{"formula": "CaFeB", "sg": "P4/nmm, No. 129", "case": "neutral V_Ca, 24-atom cell, chemical potentials of the pure elements", "xc": "HSE06", "remark": "doubtful: it includes the strain energy of another functional's geometry", "defect formation energy [eV]": 1.8}
{"formula": "Sr₄Zn₂AlSi₅", "sg": "P-6m2, No. 187", "case": "neutral V_Si (site 2 of 4), 36-atom cell, chemical potentials of the pure elements", "xc": "r2SCAN+D4", "defect formation energy [eV]": -0.2}
{"formula": "MoCoPt₁₄", "sg": "P4/mmm, No. 123", "case": "neutral Mo_Pt (site 5 of 5), 32-atom cell, chemical potentials of the pure elements", "xc": "PBEsol", "defect formation energy [eV]": -1.0}
{"formula": "La₈SbP₃Te₄", "sg": "R-3m, No. 166", "case": "neutral Sb_Te (site 2 of 2), 32-atom cell, chemical potentials of the pure elements", "xc": "PBEsol", "defect formation energy [eV]": 1.0}
{"formula": "Pb6SnS3Se4", "sg": "P1", "case": "neutral Pb vacancy (site 2 of 6), 28-atom cell, from the pure elements", "xc": "PET-OMat-S (machine-learned potential)", "defect formation energy [eV]": 1.4}
{"formula": "Ni3AuIn2", "sg": "P-6m2", "case": "neutral Au-on-In antisite (9-fold site), 36-atom cell, from the pure elements", "xc": "TM", "remark": "doubtful: it includes the strain energy of another functional's geometry", "defect formation energy [eV]": 1.4}
{"formula": "ordered Sn₀.₀₆₂₅Si₀.₉₃₇₅", "sg": "P3m1, No. 156", "case": "neutral V_Si (site 2 of 15), supercell size: 64 atoms, chemical potential limit: Sn-rich", "xc": "HSE06", "remark": "doubtful: it includes the strain energy of another functional's geometry", "defect formation energy [eV]": 1.2}
{"formula": "CaFe₄Al₈", "sg": "I4/mmm, No. 139", "case": "neutral V_Fe, 26-atom cell, chemical potentials of the pure elements", "xc": "r2SCAN+rVV10", "remark": "doubtful: it includes the strain energy of another functional's geometry", "defect formation energy [eV]": 1.9}